Calculated properties

Task: estimate the r2SCAN+rVV10 result for Ba2SiSe4 (P21/m).
Answer: cV(298 K) 0.265 kJ/(kg K)

Task: estimate the r2SCAN result for LiRhO2 (Fd-3m).
Answer: cV(298 K) 0.545 kJ/(kg K)

Q: What does r2SCAN+U give for Fe3B7O14 (Cc)?
A: The cV(298 K) is 0.678 kJ/(kg K).

Q: What does r2SCAN give for VAsO4 (P21/c)?
A: The cV(298 K) is 0.564 kJ/(kg K).

Q: What does r2SCAN+rVV10 give for CdBeTe2 (Pna21)?
A: The cV(298 K) is 0.241 kJ/(kg K).

Q: What does r2SCAN give for fluorite cadmium difluoride (Fm-3m)?
A: The cV(298 K) is 0.445 kJ/(kg K).

Task: estimate the r2SCAN result for ZnSnP2O7 (P-1).
Answer: cV(298 K) 0.514 kJ/(kg K)

Q: What does r2SCAN give for MgBeS2 (Cm)?
A: The cV(298 K) is 0.833 kJ/(kg K).

Q: What does r2SCAN+rVV10 give for ErAgTe2 (P-421m)?
A: The cV(298 K) is 0.184 kJ/(kg K).

Q: What does r2SCAN+U give for LaCoB3O7 (Cmme)?
A: The cV(298 K) is 0.507 kJ/(kg K).

Task: estimate the r2SCAN result for PtF4 (Fdd2).
Answer: cV(298 K) 0.366 kJ/(kg K)

Task: estimate the r2SCAN result for Ca2HfS4 (Cmmm).
Answer: cV(298 K) 0.412 kJ/(kg K)